{"compound": "TiPtSe4", "system": "Ta_Ti center in a sheet, 1 in 6", "method": "r²SCAN", "energy of substitution [eV]": 1.39}
{"compound": "ruthenium metal", "system": "Sb_Ru center, 1 in 36", "method": "r²SCAN", "energy of substitution [eV]": 0.89}
{"compound": "GeSi2", "space_group": "Pmna", "system": "Al substituting for Si (next to 4 Si), 1 in 16", "method": "PET-OMat-S (machine-learned potential)", "energy of substitution [eV]": 0.56}
{"compound": "Mg2Cd2SeTe3", "space_group": "R3m", "system": "vanadium-on-cadmium substitution (next to 4 Te), 1 in 8", "method": "r²SCAN+rVV10", "remark": "doubtful: it includes the strain energy of another functional's geometry", "energy of substitution [eV]": 1.04}
{"compound": "Nb3MnSe6", "space_group": "P6322", "system": "S_Se center, 1 in 24", "method": "PET-OMat-S (machine-learned potential)", "energy of substitution [eV]": -0.38}
{"compound": "In6AsSb5", "space_group": "P1", "system": "Pb_In center (site 3 of 6), 1 in 18", "method": "HSE06", "remark": "doubtful: it includes the strain energy of another functional's geometry", "energy of substitution [eV]": 1.24}
{"compound": "Sc3Cu4Sn2", "space_group": "P31m", "system": "Zn_Cu center (9-fold site), 1 in 12", "method": "N12", "remark": "doubtful: it includes the strain energy of another functional's geometry", "energy of substitution [eV]": -0.42}
{"compound": "NbIr", "space_group": "Pmma", "system": "Zr_Nb center (site 1 of 2), 1 in 12", "method": "TM", "remark": "doubtful: it includes the strain energy of another functional's geometry", "energy of substitution [eV]": -0.14}
{"compound": "Ga2AlAsSb2", "space_group": "Cm", "system": "Ge_Al center, 1 in 6", "method": "r²SCAN+D3(BJ)-ATM", "remark": "doubtful", "energy of substitution [eV]": 1.33}
{"compound": "YPt6Ga", "space_group": "P4/mmm", "system": "Zn_Ga center, 1 in 4", "method": "PET-OMAD-S (machine-learned potential)", "energy of substitution [eV]": 0.53}
{"compound": "Bi2Te3-type diindium tritelluride", "space_group": "R-3m", "system": "Se_Te center (6-fold site), 1 in 21", "method": "LDA", "remark": "doubtful: it includes the strain energy of another functional's geometry", "energy of substitution [eV]": -0.15}
{"compound": "ScCu4In3O8", "space_group": "P2/m", "system": "P substituting for O (site 2 of 4), 1 in 16", "method": "HSE06", "remark": "doubtful: it includes the strain energy of another functional's geometry", "energy of substitution [eV]": 5.52}
{"compound": "AlB2-type hafnium diboride", "space_group": "P6/mmm", "system": "Ir_Hf center, 1 in 8", "method": "r²SCAN", "energy of substitution [eV]": 5.24}
{"compound": "ruthenium monoboride", "space_group": "P-6m2", "system": "Pt_Ru center, 1 in 18", "method": "MACE-MPA-0 (machine-learned potential)", "energy of substitution [eV]": 0.26}
{"compound": "V5As3", "space_group": "C2/c", "system": "P_As center (next to 2 As and 8 V), 1 in 12", "method": "r²SCAN", "energy of substitution [eV]": -1.15}
{"compound": "Ir4Rh", "space_group": "C2/m", "system": "Ag_Rh center, 1 in 6", "method": "MACE-MPA-0 (machine-learned potential)", "energy of substitution [eV]": 1.58}